Simulation summary

r²SCAN on HSE06 geometries gives the lithium-lithium pair (Li_Zn–Li_Zn) in InGaZnO4 (IGZO) in No. 10 (Ga and Zn ordered in rows, charge -1, spin 1/2, about Cs symmetry, nucleus: Zn with 4 O at 1.96 to 2.03 Å, 4.11 Å from the atom with the most spin, mean of 2 alike) a quadrupole coupling eQVzz/h of ⁶⁷Zn of -7.75 MHz and a net spin on the atom (in its Voronoi cell) of 0.002 electrons.
HSE06 hybrid DFT predicts that Pd on Zn's site in wurtzite ZnO in P63mc (charge +2, spin 1, about C3v symmetry, nucleus: Zn with 4 O at 1.92 to 2.06 Å, 3.02 Å from the atom with the most spin, mean of 3 alike) has a quadrupole coupling eQVzz/h of ⁶⁷Zn of 29.9 MHz, a field-gradient asymmetry η of 0.25, a net spin on the atom (in its Voronoi cell) of -0.001 electrons, a net s spin on the atom (in its PAW sphere) of -0.001 electrons, a net p spin on the atom (in its PAW sphere) of -0.002 electrons and a net d spin on the atom (in its PAW sphere) of 0.002 electrons.